Computed values

According to HSE03, orthorhombic ordered GeSe0.25Te0.75 (space group Pmc2_1, #26) ((001)-plane biaxial strain: -1.5%) has a computed smallest direct gap of 0.650 eV.